First-principles data

Task: estimate the DFT (r2SCAN) result for barium hexafluorohafnate (BaHfF6) (R-3).
Answer: volume 14.8 A^3/atom

Q: What does DFT (r2SCAN) give for CsLiAs2O6 (P1)?
A: The net magnetic moment μ is 0.00 μ_B/atom.

Task: estimate the hybrid DFT (HSE06) result for RbNaTiO3 (Cmcm).
Answer: calculated band gap Eg 5.32 eV

Task: estimate the DFT (r2SCAN) result for AgClF (Cmmm).
Answer: crystallographic density Dx 4.68 g/cm^3, energy relative to the most stable decomposition products 38 meV/atom, cohesive energy (E_coh) 2.57 eV/atom and DOS at the Fermi level 0.40 per eV per atom

Q: What does r2SCAN+U give for MnGeO3 (Pmma)?
A: The crystallographic density Dx is 5.67 g/cm^3 and the energy relative to the most stable decomposition products is 67 meV/atom.
Experimentally, MnGeO3 (orthopyroxene, Pbca) has a density of 4.777 g/cm³ (calculated from lattice constants, X-ray diffraction).

Q: What does DFT (r2SCAN) give for LiScZrO4 (P2/c)?
A: The volume is 12.3 A^3/atom.

Q: What does DFT (r2SCAN) give for CrNiRh (P21/m)?
A: The volume is 12.7 A^3/atom.

Q: What does hybrid DFT (HSE06) give for Lu3SbF12 (Pm)?
A: The calculated band gap Eg is 6.69 eV.

Q: What does DFT (r2SCAN) give for NbMnGe (P-62m)?
A: The maximum local magnetic moment is 3.28 μB, the magnetization is 0.00 T, the unsigned degree of spin polarisation at EF is 0.0 % and the energy advantage of parallel spin alignment over the best alternative arrangement is -38 meV per magnetic atom.

Task: estimate the DFT (r2SCAN) result for CsAuSb (C2/m).
Answer: E_form -0.54 eV/atom

Q: What does hybrid DFT (HSE06) give for SrSn2As2 (P-3m1)?
A: The calculated band gap Eg is 0.11 eV.

Q: What does DFT (PBE) give for NaTiO(BO3) (P-6c2) (compare: mixture)?
A: The PBE-optimized volume is 11.94 A^3/atom and the formation energy (DFT-PBE) is -2.562 eV/atom.

Task: estimate the DFT (r2SCAN) result for Cu2CrO5 (I41/a).
Answer: maximum altermagnetic splitting ΔE_max 0.28 eV, mean altermagnetic band splitting 0.071 eV and energy of the lowest non-altermagnetic order relative to the lowest altermagnetic order 10.4 meV per magnetic atom

Q: What does DFT (r2SCAN) give for Li3NdSb2 (P-3m1)?
A: The crystallographic density Dx is 5.05 g/cm^3, the energy relative to the most stable decomposition products is -21 meV/atom and the DOS at the Fermi level is 0.01 per eV per atom.

Task: estimate the r2SCAN with independent particles and r2SCAN's gap, at 450 nm result for rock-salt SrTe (Fm-3m) (gap: own, wavelength: 450, thickness: 500).
Answer: real part of the refractive index at 450 nm (provided the direct gap exceeds the photon energy) 2.89 and birefringence Δn at 450 nm for a photon energy below the direct gap 0.000

Q: What does r2SCAN+rVV10 give for RbTe2O6 (Fd-3m)?
A: The volume is 15.5 A^3/atom.